First-principles data

With HSE06, we obtain for IrPt6Ag3 [P3m1] a calculated band-gap energy of 0.00 eV.
With mBEEF, we obtain for BiGaAs2 [R3m] a DOS near EF (about ±0.2 eV) of 0.254 states/eV per atom and a mean Fermi velocity ⟨vF⟩ of 5.029 10⁵ m/s.
Calculations on Hf2Co2Ag [P4/mbm] with PBEsol yield a bulk elastic modulus of 162 GPa.
Calculations on LiAgScAlSe4 [Ama2] with WC (remark: doubtful: it includes the strain energy of another functional's geometry) yield a relative energy E_rel (reference: I-4 ordering) of 67.71 meV atom⁻¹.
Calculations on Hf2CoRh [P4/mmm] with PET-OMat-S (machine-learned potential) yield a modulus of rigidity (Hill average) of 46.31 GPa, a modulus of elasticity (Hill average) of 126.9 GPa, an elastic stiffness coefficient c11 of 205.1 GPa, an elastic stiffness coefficient c12 of 127.0 GPa, an elastic stiffness coefficient c13 of 142.0 GPa and an elastic stiffness coefficient c33 of 237.2 GPa.
Calculations on La2Pd4Pt2Al [C2/m] (under uniaxial strain of +3.6% in the [001] direction, other dimensions fixed) with r²SCAN yield a DOS near EF (about ±0.2 eV) of 0.373 states/eV per atom and a uniaxial stress (tension positive) of 5.527 GPa.
Calculations on TiTaNb3 [Fmm2] with r²SCAN yield a density of 9.449 g/cm^3, a nearest-neighbor distance averaged over all atoms of 2.841 Å, a lattice parameter along the a axis of 3.304 Å, a lattice parameter b of 4.625 Å, a unit-cell edge length c of 23.35 Å and an average distance from the Nb site to the atoms in its nearest-neighbour shell of 2.942 Å.
With PBEsol, we obtain for Hf2InSi2 [Immm] a DOS near EF (about ±0.2 eV) of 0.373 states/eV per atom.